Calculated properties

With r²SCAN, we obtain for N on O's site with added H near the interface of amorphous Al2O3 on amorphous InGa3Zn2O8 (0.2 Å into the amorphous InGa3Zn2O8 from interface 1) (remark: one site in one model; shallow levels aren't counted; the passivant doesn't stay bonded at the defect; includes a wider rearrangement of the stack; a more oxidized form may be more stable; its depth differs with its charge) a stable charge with the Fermi level at the VBM of amorphous InGa3Zn2O8 of 6 e and a stable charge with the Fermi level at the CBM of amorphous InGa3Zn2O8 of 0.00 e.

With r²SCAN, we obtain for substitutional N on an O site near the amorphous HfO₂/amorphous InGa₃Zn₂O₈ interface (0.6 angstroms inside the InGa₃Zn₂O₈ (amorphous) from interface 1) (remark: one site in one model; shallow levels aren't counted; includes a wider rearrangement of the stack; a more oxidized form may be more stable) a stable charge with the Fermi level at the VBM of amorphous InGa3Zn2O8 of 5 e and a stable charge with the Fermi level at the CBM of amorphous InGa3Zn2O8 of 2 e.